Calculated properties

[r²SCAN] pyrite-type SiO2: Hill shear modulus = 243.2 GPa, isotropic Young's modulus in the Voigt–Reuss–Hill (VRH) scheme = 592.7 GPa, elastic stiffness c11 = 696.2 GPa, elastic stiffness c12 = 178.6 GPa, elastic stiffness c44 = 233.3 GPa [experiment: SiO2 (amorphous, glass): shear modulus 31 GPa; SiO2 (amorphous, vitreous silica): Young's modulus 72 GPa]